- Ag1 Au1 O2 (P2₁/c), nitrogen on the oxygen site: r2SCAN with HSE06 band edges acceptor level (0/-1) above Ev 1.36 eV, acceptor level (0/-1) below Ec 0.45 eV